Calculated properties

MgCdSi2Sb4 [I-4] by HSE06 -> calculated band gap Eg 1.30 eV
Hf2Mg2SrO7 [I4/mmm] by HSE06 -> calculated band gap Eg 5.32 eV
ScCa2S3 [P-3m1] by r2SCAN -> DOS within ~0.2 eV of EF 0.296 states/eV per atom, VRH shear modulus G 52.26 GPa, Young's modulus (Voigt–Reuss–Hill average) 126.9 GPa, second-order elastic constant C11 138.7 GPa, second-order elastic constant C12 35.53 GPa, second-order elastic constant C13 45.85 GPa
Pt3Ti3GeSi2 [Imm2] by r2SCAN (remark: without LO-TO splitting) -> highest optical phonon frequency at Γ 364 cm-1
Ni3B [R-3c] by r2SCAN (remark: without LO-TO splitting) -> highest optical phonon frequency at Γ 683 cm-1
Ag2SrGeS2Se2 [C2] by r2SCAN -> lowest zone-centre optic mode frequency (negative when imaginary) 43.71 cm-1
KSeO2F [P21/m], +1.6% uniaxial strain along [100] by HSE06 -> lattice constant a 4.608 angstrom, b lattice parameter 6.082 angstrom, unit cell dimension c 7.370 angstrom, density 2.871 g cm⁻³, mean nearest-neighbor separation 1.928 angstrom, shortest bond length from Se to its first coordination sphere 1.633 angstrom
Al2Sr2Si2P5N [P1] by TPSS (remark: doubtful: it includes the strain energy of another functional's geometry) -> SrAlSiN3–SrAlSiP3 mixing energy (P21 endmembers as reference) 27.98 meV per atom